Calculated properties

According to DFT (PBEsol), a (100) slab of LiBa$_4$CaSi$_8$B$_4$O$_{28}$ (space group Fmm2, No. 42) has an E$_{vac}$ − E$_F$ of 6.54 eV. According to r2SCAN meta-GGA, Li4Sc2O5 (space group R3m) has a D$_{calc}$ of 2.98 g/cm3, an E$_{hull}$ (compound itself excluded from the hull) of 83 meV per atom and an E$_{coh}$ of 5.42 eV atom⁻¹. At the r2SCAN meta-GGA level, Hf$_6$Al$_7$ intermetallic (space group R$\bar{3}$m, No. 166) shows a bulk modulus B of 125 GPa. At the r2SCAN+rVV10 level, CaMg$_8$Cu$_4$ intermetallic (space group I4/mmm, No. 139) shows a D$_{calc}$ of 3.37 g/cm3, an E$_{hull}$ (compound itself excluded from the hull) of 45 meV per atom, an E$_{coh}$ of 2.61 eV atom⁻¹ and a DOS at E$_F$ of 0.41 per eV per atom.